First-principles data

## parallel bilayer of ZrS2 on H-MoTe2 midway between AbA BcA and AbA CaB stacking, sites lettered from the bottom, anions in capitals, strained to a common lattice
rev-vdW-DF2 in Quantum ESPRESSO on VASP's geometries results
remark: not checked against measurements; rough, as the gap is nearly or fully closed; sensitive to the choice of valence shells
relative energy vs. AbA BcA stacking: 29.47 meV per unit cell

## bilayer of PtSSe (S-Pt-Se from the bottom) on H-MoTe2 in AbA CaB stacking, sites lettered from the bottom, anions in capitals, strained to a common lattice
r²SCAN+rVV10 results
remark: not checked against measurements
relative energy vs. AbA BcA stacking: 17.14 meV per unit cell
vertical separation between the closest atomic planes of neighboring layers: 3.218 angstrom
potential step (top vacuum minus bottom vacuum): 450.9 mV
ω_shear (rigid layers): 15.0 1/cm
layer-breathing mode (LBM) frequency for rigid layers: 25.5 1/cm
Δne transferred from the lower to the upper layer: 8.50 ×10¹² cm⁻²